Calculated properties

When TiGa₄O₈ (#12) is calculated with r2SCAN, harmonic, the r2SCAN wavenumber of the lowest Γ-point optical phonon (negative when imaginary) is 68 1/cm, the highest zone-centre mode frequency from r²SCAN, neglecting LO–TO splitting is 805 1/cm, the DFT (r2SCAN) frequency of the lowest-lying period-doubling lattice mode (imaginary taken as negative) is 57 1/cm, the frequency of the most unstable phonon mode from r2SCAN (negative, or 0 if all modes are stable) is 0 1/cm, the max. phonon freq. (r2SCAN) is 813 1/cm and the centre of gravity of the r²SCAN vibrational density of states is 393 1/cm.